| Crystal | Space group | Case | Method | Remark | Result |
|---|---|---|---|---|---|
| AgSe | F-43m | neutral vacancy on the Se sublattice, 32-atom simulation cell | GGA-PBE | - | average outward relaxation of the first-neighbor shell around the defect 0.638 Å; largest atomic shift in the host crystal 0.638 Å |
| Hf2N2ClBr | R3m | - | PET-OMat-S+D3(BJ) (machine-learned potential) | without LO-TO splitting | highest phonon wavenumber at q = 0 (without LO–TO splitting) 619 cm^-1 |